Computed values

| Crystal | Symmetry | System | Functional | Result |
|---|---|---|---|---|
| Na2LiRhSn4 | P4/mmm | - | r2SCAN+rVV10 | solar absorptance of a flat surface 43 %; plasmonic figure of merit −ε′/ε″ at 633 nm 0.23; reflectance at 633 nm 59 %; luminous transmittance in daylight (10 nm film) 27 %; reflectance difference between polarizations at 633 nm 22 points; ratio of the two largest principal plasma energies (smaller/larger) 1 |
| AlB2-type titanium diboride | P6/mmm | - | r2SCAN+rVV10 | solar absorptance of a flat surface 42 %; plasmonic figure of merit −ε′/ε″ at 633 nm 0.00; reflectance at 633 nm 57 %; reflectance difference between polarizations at 633 nm 0 points |
| Li4Zn5Si3 | P-6m2 | - | r2SCAN+rVV10 | solar absorptance of a flat surface 34 %; plasmonic figure of merit −ε′/ε″ at 633 nm 0.25; reflectance at 633 nm 53 %; luminous transmittance in daylight (10 nm film) 31 %; reflectance difference between polarizations at 633 nm 51 points |
| AcPt2 | Fd-3m | - | r²SCAN | solar absorptance of a flat surface 43 %; plasmonic figure of merit −ε′/ε″ at 633 nm 0.30; reflectance at 633 nm 64 %; luminous transmittance in daylight (10 nm film) 30 % |
| Zr4CN2S2 | R-3m | wavelength: 633, thickness: 10 | GGA-PBE | solar absorptance of a flat surface 60 %; light transmittance τv for a 10-nm-thick layer 51 %; energy width of the hyperbolic regime 0.59 eV |
| BaAlSn | P-6m2 | - | r²SCAN | solar absorptance of a flat surface 58 %; plasmonic figure of merit −ε′/ε″ at 555 nm 0.00; reflectance at 555 nm 44 %; luminous transmittance in daylight (10 nm film) 29 %; reflectance difference between polarizations at 555 nm 27 points; ratio of the two largest principal plasma energies (smaller/larger) 1 |
| BaMg2Cd4 | I4/mmm | - | r2SCAN+rVV10 | solar absorptance of a flat surface 29 %; plasmonic figure of merit −ε′/ε″ at 800 nm 0.40 |
| Y5HfCu6Si6 | P-31m | - | r²SCAN | solar absorptance of a flat surface 47 %; plasmonic figure of merit −ε′/ε″ at 633 nm 0.61; reflectance at 633 nm 60 %; reflectance difference between polarizations at 633 nm 14 points; ratio of the two largest principal plasma energies (smaller/larger) 1 |
| ScBeB | P63/mmc | - | r²SCAN | solar absorptance of a flat surface 41 %; plasmonic figure of merit −ε′/ε″ at 250 nm 0.00; reflectance at 250 nm 32 %; luminous transmittance in daylight (10 nm film) 32 %; reflectance difference between polarizations at 250 nm 17 points; ratio of the two largest principal plasma energies (smaller/larger) 0.89 |
| V5Te4 | C2/m | wavelength: 633, thickness: 10 | r²SCAN | solar absorptance of a flat surface 61 %; luminous transmittance in daylight (10 nm film) 36 %; energy width of the hyperbolic regime 0.00 eV; reflectance difference between polarizations at 633 nm 2 points; ⟨σ_abs⟩/V over the 400–700 nm band for a small sphere in H₂O 9.6 μm² per μm³; ⟨σ_abs⟩/V over the 700–1350 nm band for a small sphere in H₂O 3.5 μm² per μm³ |
| MgRhSi | Pnma | - | r²SCAN | solar absorptance of a flat surface 44 %; plasmonic figure of merit −ε′/ε″ at 633 nm 0.28; reflectance at 633 nm 57 %; luminous transmittance in daylight (10 nm film) 31 %; reflectance difference between polarizations at 633 nm 17 points; average interband ε2 from 800 to 2500 nm 27.5 |
| Y2PtAs2 | P63mc | - | r²SCAN | solar absorptance of a flat surface 57 %; plasmonic figure of merit −ε′/ε″ at 633 nm 0.00; reflectance at 633 nm 47 %; luminous transmittance in daylight (10 nm film) 37 % |
| CaPdIn | P-62m | - | r²SCAN | solar absorptance of a flat surface 33 %; plasmonic figure of merit −ε′/ε″ at 633 nm 1.07; reflectance at 633 nm 73 %; luminous transmittance in daylight (10 nm film) 43 % |
| SrTl2In | P4/mmm | - | r²SCAN | solar absorptance of a flat surface 16 %; plasmonic figure of merit −ε′/ε″ at 532 nm 2.36; reflectance at 532 nm 83 %; luminous transmittance in daylight (10 nm film) 34 %; reflectance difference between polarizations at 532 nm 0 points |
| MgRh4Ir4 | I4/mmm | - | r²SCAN | solar absorptance of a flat surface 23 %; plasmonic figure of merit −ε′/ε″ at 633 nm 0.66; reflectance at 633 nm 75 %; luminous transmittance in daylight (10 nm film) 11 %; reflectance difference between polarizations at 633 nm 5 points; ratio of the two largest principal plasma energies (smaller/larger) 0.75 |
| LiPtBi | F-43m | - | r²SCAN | solar absorptance of a flat surface 32 %; plasmonic figure of merit −ε′/ε″ at 633 nm 1.84; reflectance at 633 nm 77 %; luminous transmittance in daylight (10 nm film) 56 %; reflectance difference between polarizations at 633 nm 0 points; average interband ε2 from 800 to 2500 nm 17.8 |